m-HfO2, Ti interstitial defect (Ti_{i}), charge -1, spin 1/2, about C1 symmetry, nucleus: O with 1 Ti at 2.15 Å and 4 Hf at 2.15 to 2.27 Å, 2.15 Å from the atom with the most spin by HSE06 hybrid DFT → oxygen-17 hyperfine interaction tensor eigenvalue closest to zero -8.48 MHz, oxygen-17 hyperfine interaction tensor eigenvalue with the middle absolute value -9.04 MHz, ¹⁷O HFC principal value Aii (greatest in magnitude) -10.5 MHz, core correction A1c to the ¹⁷O Fermi-contact hyperfine coupling -0.18 MHz
5-layer WSe2 with AbA BcB AbA CaC AcA stacking, sites lettered from the bottom, anions in capitals by HSE06 on r²SCAN+rVV10 geometries (remark: not checked against measurements) → site-averaged electrostatic potential difference φ_2 − φ_1 (layers indexed bottom to top) -35.8 mV, site-averaged electrostatic potential difference φ_3 − φ_2 (layers indexed bottom to top) 44.9 mV, site-averaged electrostatic potential difference φ_4 − φ_3 (layers indexed bottom to top) 45.0 mV, site-averaged electrostatic potential difference φ_5 − φ_4 (layers indexed bottom to top) -7.1 mV
ZrHfO4 (#4), Ti interstitial defect (Ti_{i}), an ordered alloy by DD-RSH-CAM (remark: a lower state may be missing; less sure for a partly filled d or f shell; this method missed its lab check) → E(+3/+2) - E_VBM 4.26 eV, E_CBM - E(+3/+2) 2.48 eV, E(+2/+1) - E_VBM 5.08 eV, E_CBM - E(+2/+1) 1.66 eV, E(+1/0) - E_VBM 5.34 eV, E_CBM - E(+1/0) 1.40 eV
gaseous CoF2(NH2)⁻, quartet, anion of: amidodifluorocobalt by ωB97X-D3(BJ) (remark: a structure keeps a stray imaginary mode) → Co–F distance (center to ligand) 1.870 Å, Co–N distance 1.892 Å, fluorine–cobalt–fluorine angle 119 degrees, ∠F–Co–N 120 degrees